Simulation summary

Within r²SCAN+rVV10, Tb(0001) on a Dy(0001) substrate, lattice match 2 is found to have an interface separation energy of 2.23 J m-2, a shortest distance across the interface of 3.18 Å and a contact potential across the interface of 0.0109 eV.